DFT results

LC-ωPBE-D3(BJ)/SMD//B3LYP-D4 gives the aqueous cleavage of the Si-N bond of Si(OH)3-NHSiH3 (a cluster model of silicon nitride) by OH⁻ (6 further explicit waters, etchant at 1 mol/L, an alternative to the lowest path found, associative path) (remark: this method missed its lab check; ωB97M-V's Si-N barriers are far below those from measured etch rates) a Δ‡G at 25 °C (greatest increase from the reactants or any preceding local minimum) of 62.5 kJ/mol.